Task: estimate the r²SCAN result for Co5GaS8 [No. 216].
Answer: Bader partial charge averaged over Co sites 0.80 e, Bader partial charge averaged over Ga sites 1.25 e and Bader partial charge averaged over S sites -0.66 e

Task: estimate the r²SCAN+rVV10 result for Ag4Br5Cl2 [No. 2].
Answer: Bader partial charge averaged over Ag sites 0.67 e, Bader partial charge averaged over Br sites -0.35 e and Bader partial charge averaged over Cl sites -0.45 e

Q: What does r²SCAN give for PdSnSe [No. 198]?
A: The Bader partial charge averaged over Pd sites is -0.31 e, the Bader partial charge averaged over Sn sites is 0.87 e and the Bader partial charge averaged over Se sites is -0.56 e.

Q: What does r²SCAN+U give for Ca2VO4 [No. 55]?
A: The Bader partial charge averaged over Ca sites is 1.56 e, the Bader partial charge averaged over V sites is 2.20 e and the Bader partial charge averaged over O sites is -1.33 e.

Task: estimate the r²SCAN result for CaSc5In6 [No. 71].
Answer: Bader partial charge averaged over Ca sites 1.25 e, Bader partial charge averaged over Sc sites 1.34 e and Bader partial charge averaged over In sites -1.32 e

Q: What does r²SCAN give for Sc2ZnB6 [No. 55]?
A: The Bader partial charge averaged over Sc sites is 1.64 e, the Bader partial charge averaged over Zn sites is 0.57 e and the Bader partial charge averaged over B sites is -0.64 e.

Q: What does r²SCAN give for Li2NbF6 [No. 162]?
A: The Bader partial charge averaged over Li sites is 0.92 e, the Bader partial charge averaged over Nb sites is 2.75 e and the Bader partial charge averaged over F sites is -0.77 e.

Q: What does r²SCAN give for Ba4PdAu [No. 123]?
A: The Bader partial charge averaged over Ba sites is 0.98 e, the Bader partial charge averaged over Pd sites is -1.94 e and the Bader partial charge averaged over Au sites is -1.97 e.

Task: estimate the r²SCAN+rVV10 result for CeInTe2 [No. 166].
Answer: Bader partial charge averaged over Ce sites 1.66 e, Bader partial charge averaged over In sites 0.55 e and Bader partial charge averaged over Te sites -1.10 e

Task: estimate the r²SCAN result for Ti2SnO6 [No. 162].
Answer: Bader partial charge averaged over Ti sites 2.35 e, Bader partial charge averaged over Sn sites 2.64 e and Bader partial charge averaged over O sites -1.22 e

Task: estimate the r²SCAN+rVV10 result for Cs2Th2SnTe6 [No. 12].
Answer: Bader partial charge averaged over Cs sites 0.79 e, Bader partial charge averaged over Th sites 2.05 e, Bader partial charge averaged over Sn sites 0.77 e and Bader partial charge averaged over Te sites -1.07 e

Q: What does r²SCAN give for WMoCr [No. 107]?
A: The Bader partial charge averaged over W sites is -0.22 e, the Bader partial charge averaged over Mo sites is -0.04 e and the Bader partial charge averaged over Cr sites is 0.26 e.

Q: What does r²SCAN give for Ba2Zn3Sn4Ge [No. 115]?
A: The Bader partial charge averaged over Ba sites is 1.28 e, the Bader partial charge averaged over Zn sites is -0.11 e, the Bader partial charge averaged over Sn sites is -0.43 e and the Bader partial charge averaged over Ge sites is -0.48 e.

Task: estimate the r²SCAN result for Rb2Zn(N3)4 [No. 29].
Answer: Bader partial charge averaged over Rb sites 0.89 e, Bader partial charge averaged over Zn sites 1.29 e and Bader partial charge averaged over N sites -0.26 e

Q: What does r²SCAN+U+rVV10 give for MnNbCl6 [No. 15]?
A: The Bader partial charge averaged over Mn sites is 1.45 e, the Bader partial charge averaged over Nb sites is 2.20 e and the Bader partial charge averaged over Cl sites is -0.61 e.

Q: What does r²SCAN give for Pd8B2Sb [No. 12]?
A: The Bader partial charge averaged over Pd sites is -0.11 e, the Bader partial charge averaged over B sites is 0.11 e and the Bader partial charge averaged over Sb sites is 0.62 e.